| formula | space group | case | method | remark | result |
|---|---|---|---|---|---|
| In2Al4N3As3 | P3m1, no. 156 | - | r²SCAN | - | density of states within about 0.4 eV of the Fermi level 0.069 states/eV per atom |
| NiPdIn2 | Pmmm | P4/mmm order | GGA-PBEsol | - | density of states within about 0.4 eV of the Fermi level 0.436 states/eV per atom; energy relative to the Pmmm order 14.67 meV/atom |
| Cr2TiW2N5 | P3m1 | P3m1 order with 10% unlike pairs | GGA-PBEsol | - | density of states within about 0.4 eV of the Fermi level 0.615 states/eV per atom; spin polarisation near the Fermi level 6.41 %; largest spin moment on one atom 0.294 μB |
| TaWS2Te2 | P3m1, no. 156 | (0001) biaxial strain, ε = -3.6% | rev-vdW-DF2 | doubtful: the average over energy may be far from the value at the Fermi level itself, and can even change the other way | density of states within about 0.4 eV of the Fermi level 0.499 states/eV per atom |
| TiCoNiAl | P4222, no. 93 | - | r²SCAN | - | density of states within about 0.4 eV of the Fermi level 0.789 states/eV per atom; shear modulus (Hill average) 60.70 GPa; Young's modulus (Hill average) 164.1 GPa; elastic constant C11 222.0 GPa; elastic constant C12 160.6 GPa; elastic constant C13 169.5 GPa |
| Sc5Ge3 | P63/mcm, no. 193 | (0001) biaxial strain, ε = +3% | LDA | doubtful: the average over energy may be far from the value at the Fermi level itself, and can even change the other way | density of states within about 0.4 eV of the Fermi level 0.802 states/eV per atom |
| W2Mo2CrN5 | P3m1 | at 5 GPa | MGGAC | - | density of states within about 0.4 eV of the Fermi level 0.677 states/eV per atom |
| Ti5MoFe6 | Immm, no. 71 | +2.4% uniaxial deformation along [100] | GGA-PBEsol | - | density of states within about 0.4 eV of the Fermi level 0.852 states/eV per atom; spin polarisation near the Fermi level 31.53 %; largest spin moment on one atom 0.555 μB; energy relative to the unstrained cell 4.176 meV/atom; uniaxial stress, positive in tension 4.875 GPa |
| Ni10AlGaAs2 | I4/mmm, no. 139 | - | SCAN | doubtful: the average over energy may be far from the value at the Fermi level itself, and can even change the other way | density of states within about 0.4 eV of the Fermi level 0.401 states/eV per atom |
| Pt2Co3Ni2Al7 | P2/m, no. 10 | applied [010]–[100] shear of +1.5% | vdW-DF2 | - | density of states within about 0.4 eV of the Fermi level 0.500 states/eV per atom; spin polarisation near the Fermi level -10.96 %; largest spin moment on one atom 0.721 μB |
| C12H8Br2AuN4 | P-1 | - | r²SCAN | doubtful: a missing or small moment may come from starting with too little spin, or none | density of states within about 0.4 eV of the Fermi level 0.104 states/eV per atom |
| H2CoO2 | - | freestanding sheet, up-up-down spin configuration | rev-vdW-DF2+SOC | - | density of states within about 0.4 eV of the Fermi level 0.679 states/eV per atom; largest spin moment on one atom 2.489 μB; largest orbital moment on one atom, in size 0.356 μB; energy relative to the parallel start 38.68 meV per Co atom |
| Ge3Si6C5 | R3m, no. 160 | at 3 gigapascals | revTPSS | - | density of states within about 0.4 eV of the Fermi level 0.248 states/eV per atom |
| MgPt2Ni | P4/mmm, no. 123 | ferromagnetic order | PBEsol+SOC | - | density of states within about 0.4 eV of the Fermi level 0.957 states/eV per atom; largest spin moment on one atom 0.360 μB; largest orbital moment on one atom, in size 0.017 μB |
| MgCr3VTe8 | R3m | - | mTASK | - | density of states within about 0.4 eV of the Fermi level 0.324 states/eV per atom; spin polarisation near the Fermi level 46.96 %; largest spin moment on one atom 3.666 μB |
| Zr3TaSe8 | C2/m | - | rVV10 | - | density of states within about 0.4 eV of the Fermi level 0.349 states/eV per atom; energy relative to the R-3m order -0.048 meV/atom |
| Y6SiGe5 | C2, no. 5 | - | GAM | - | density of states within about 0.4 eV of the Fermi level 0.504 states/eV per atom |
| Pb2Sn3HgTe6 | C2/m, no. 12 | [010] axis strained by -2.4%, remaining dimensions unchanged | r²SCAN | - | density of states within about 0.4 eV of the Fermi level 0.275 states/eV per atom; uniaxial stress, positive in tension -2.003 GPa |
| LuSe5 | Cmcm, no. 63 | (010) biaxial strain, ε = +3% | HSE06+D3(BJ) | - | density of states within about 0.4 eV of the Fermi level 0.421 states/eV per atom |
| Mo6Ru7 | R-3m, no. 166 | at the lattice parameters of Mo6Co7 | HSE | - | density of states within about 0.4 eV of the Fermi level 0.722 states/eV per atom |
| ZrMoSi | Pnma, no. 62 | - | r²SCAN | - | density of states within about 0.4 eV of the Fermi level 0.435 states/eV per atom |
| Pd8Sn3 | C2/m, no. 12 | +4.5% uniaxial deformation along [100] | r2SCAN+D3(BJ)-ATM | doubtful: the average over energy may be far from the value at the Fermi level itself, and can even change the other way | density of states within about 0.4 eV of the Fermi level 0.423 states/eV per atom |
| Co3Si | Pm-3m | spins ferromagnetic | r²SCAN | - | density of states within about 0.4 eV of the Fermi level 0.859 states/eV per atom; spin polarisation near the Fermi level -49.87 %; largest spin moment on one atom 1.580 μB |
| ZrIr2SiGe | I4mm, no. 107 | [001] axis strained by -4.5%, remaining dimensions unchanged | GGA-PBEsol | - | density of states within about 0.4 eV of the Fermi level 0.348 states/eV per atom; energy relative to the unstrained cell 41.24 meV/atom; uniaxial stress, positive in tension -19.27 GPa |